We ran r2SCAN on Mg4Ca2SSe5 (P-1) and found that its average nearest-neighbor distance around Ca (CN = 6) is 2.871 angstrom.
When BiCa3BaTe2Br (Immm) is calculated with HSE06, the average nearest-neighbor distance around Ca (CN = 6) is 3.281 angstrom.
When Hf3Ca2O8 (C2/m) is calculated with r2SCAN, the average nearest-neighbor distance around Ca (CN = 6) is 2.408 angstrom.